adsorbed CO on a fluorinated α-Al$_{2}$O$_{3}$ (0001) surface carrying 15.3 bridging F atoms per nm², molecular adsorption, coverage 0.73 nm⁻² by RPA@PBEsol//r2SCAN+rVV10 (remark: not checked against measurements) => adsorption energy E$_{ads}$ (negative = exothermic) -0.06 eV
Ta(NtBu)(NEt2)3 adsorbed on Si(100)-(2×1), with one Cl on each dimer atom, molecular adsorption, coverage 0.42 nm⁻² by HSE06-D3//r2SCAN+rVV10 (remark: not checked against measurements; the gap nearly closes, so it's sensitive to the cell and method) => adsorption energy E$_{ads}$ (negative = exothermic) -0.79 eV
FeCp2 adsorbed on α-cristobalite SiO2(101) with 4.9 single silanols per nm², molecular adsorption, coverage 0.61 nm⁻² by HSE06-D3//r2SCAN+rVV10 (remark: the same calculation in r2SCAN+rVV10 missed its lab check) => adsorption energy E$_{ads}$ (negative = exothermic) -0.74 eV
pyridine adsorbed on bare monoclinic HfO2(-111), molecular adsorption, coverage 0.76 nm⁻² by RPA@PBEsol//r2SCAN+rVV10 (remark: not checked against measurements) => adsorption energy E$_{ads}$ (negative = exothermic) -1.38 eV